Q: What does DFT (r2SCAN) give for the tungsten interstitial (W_i) in monoclinic hafnium oxide (space group P2_1/c) (charge 0) (remark: the ground state's spin is unsure)?
A: The QTAIM charge of a single Hf atom 3.0 Å away from the defect centre is 2.53 e, the QTAIM charge of a single O atom 3.0 Å away from the defect centre is -1.35 e, the QTAIM charge of a single Hf atom 3.2 Å away from the defect centre is 2.63 e, the QTAIM charge of a single Hf atom 3.3 Å away from the defect centre is 2.65 e and the QTAIM charge of a single O atom 3.3 Å away from the defect centre is -1.35 e.